crystal & case & theory & remark & segregation energy from its most stable form, off the lattice sites beside an empty Ni site, in bulk NiSi2 (negative if bound) [eV] \\
\hline
Ti_Ni at the Σ3 (111)[1$\bar{1}$0] STGB in fluorite-structured NiSi$_{2}$ & substituting for Ni on the boundary plane, one solute atom per 0.88 nm² & r2SCAN & not checked against measurements; it has split into two defects; the solute relaxes over 1 Å off that site & -1.75 \\